Computed values

gallium arsenide [F-43m, no. 216], ordered alloy with Al substituting for 1 of 4 Ga atoms, electrically neutral P-43m cell of Ga3AlAs4, shear loading along [11-2] on (111), fully relaxed apart from the imposed shear by DFT (r2SCAN) (remark: on a k-mesh that may miss the band edges) => computed Eg at a shear strain of 17.5% (highest filled to lowest empty state, 0 if the solute contributes carriers) 0.39 eV, computed Eg at a shear strain of 21% (highest filled to lowest empty state, 0 if the solute contributes carriers) 0.18 eV, computed Eg at a shear strain of 24.5% (highest filled to lowest empty state, 0 if the solute contributes carriers) 0.00 eV, computed Eg at a shear strain of 28% (highest filled to lowest empty state, 0 if the solute contributes carriers) 0.00 eV, computed Eg at a shear strain of 31.5% (highest filled to lowest empty state, 0 if the solute contributes carriers) 0.00 eV, computed Eg at a shear strain of 35% (highest filled to lowest empty state, 0 if the solute contributes carriers) 0.00 eV
silicon [Fd-3m, no. 227], ordered alloy with Pb substituting for 1 of 16 Si atoms, electrically neutral F-43m cell of Si15Pb, tensile test along [111], fully relaxed apart from the imposed strain by DFT (r2SCAN) (remark: on a k-mesh that may miss the band edges) => computed E_LUMO − E_HOMO at tensile strain ε = 12.5% (0 in case of carrier doping by the impurity) 0.00 eV, computed E_LUMO − E_HOMO at tensile strain ε = 15% (0 in case of carrier doping by the impurity) 0.00 eV, computed E_LUMO − E_HOMO at tensile strain ε = 16.5% (0 in case of carrier doping by the impurity) 0.00 eV, computed E_LUMO − E_HOMO at tensile strain ε = 17.5% (0 in case of carrier doping by the impurity) 0.00 eV, computed E_LUMO − E_HOMO at tensile strain ε = 18.8% (0 in case of carrier doping by the impurity) 0.00 eV, computed E_LUMO − E_HOMO at tensile strain ε = 20% (0 in case of carrier doping by the impurity) 0.00 eV
indium phosphide [F-43m, no. 216], under uniaxial tension along [221], all other stress components relaxed by DFT (r2SCAN) (remark: on a k-mesh that may miss the band edges) => computed band gap at 0% tensile strain 1.02 eV, computed band gap at 1% tensile strain 0.95 eV, computed band gap at 2.5% tensile strain 0.85 eV, computed band gap at 5% tensile strain 0.68 eV, computed band gap at 7.5% tensile strain 0.52 eV, computed band gap at 10% tensile strain 0.42 eV